DFT-r2SCAN gives Pt2TmSi2 (I4/mmm) (remark: 4f moments left out) a net magnetic moment of 0.00 μB/atom.
DFT-r2SCAN gives Nb3GeN (Cmcm) a net magnetic moment of 0.00 μB/atom.
DFT-HSE06 gives chalcopyrite BeSnAs2 (I-42d) a net magnetic moment of 0.00 μB/atom.
DFT-r2SCAN gives L11 PtCo a net magnetic moment of 1.13 μB/atom. Experimentally, PtCo (tetragonal, P4/mmm) has a saturation moment per atom of 1.18 μB.
DFT-r2SCAN gives half-Heusler BiMgLi a net magnetic moment of 0.00 μB/atom.
DFT-r2SCAN predicts that RuCeC2 (Cmcm) has a net magnetic moment of 0.00 μB/atom.
DFT-PBEsol gives Cr3Si (Pm-3n) a net magnetic moment of 0.00 μB/atom.
DFT-r2SCAN predicts that antifluorite Li2Te has a net magnetic moment of 0.00 μB/atom.
DFT-r2SCAN predicts that fluorite-type NbH2 (Fm-3m) has a net magnetic moment of 0.00 μB/atom.
DFT-r2SCAN predicts that CuYS2 (R3m) has a net magnetic moment of 0.00 μB/atom.
DFT-r2SCAN gives Pt9Sc5Si7 (P-6) a net magnetic moment of 0.00 μB/atom.
DFT-r2SCAN gives Ca2YNbO6 (P21/c) a net magnetic moment of 0.00 μB/atom.